Compound  Case  Method  Remark  Result
gaseous TaO(NH2)3  name: triamidooxotantalum  ωB97M-V//ωB97X-D3(BJ)  not checked against measurements; the ion is at best metastable  anion vertical detachment energy 0.78 eV
gaseous RhHCl  name: chlorohydridorhodium  PBE0-D3(BJ)//ωB97X-D3(BJ)  not checked against measurements; not a one-electron transition, so may not be a spectrum's first strong band  anion vertical detachment energy 2.97 eV
gaseous BiI  name: bismuth monoiodide  PBE0-D3(BJ)//ωB97X-D3(BJ)  not checked against measurements; a ground state's spin is unsure; probably a little low, as the bonds to iodine come out too short  anion vertical detachment energy 1.71 eV
gaseous W(OMe)2  name: dimethoxotungsten  PBE0-D3(BJ)//ωB97X-D3(BJ)  not checked against measurements; the ion is at best metastable  anion vertical detachment energy 0.98 eV
gaseous Ru(dmae)  name: (2-dimethylaminoethoxo)ruthenium  B2GP-PLYP-D3(BJ)//ωB97X-D3(BJ)  not checked against measurements; not a one-electron transition, so may not be a spectrum's first strong band  anion vertical detachment energy 0.61 eV
gaseous Ta(NtBu)(NEtMe)  name: (tert-butylimido)(ethylmethylamido)tantalum  ωB97M-V//ωB97X-D3(BJ)  not checked against measurements; spin-contaminated  anion vertical detachment energy 1.09 eV
gaseous PGMEA  name: 1-methoxy-2-propyl acetate  ωB97M-V//ωB97X-D3(BJ)  not checked against measurements; spin-contaminated; not a one-electron transition, so may not be a spectrum's first strong band; the ion is at best metastable  anion vertical detachment energy (the anion is in loosely held pieces) 4.06 eV
gaseous PbOCl2  name: dichlorooxolead  ωB97M-V//ωB97X-D3(BJ)  not checked against measurements; not a one-electron transition, so may not be a spectrum's first strong band  anion vertical detachment energy 4.74 eV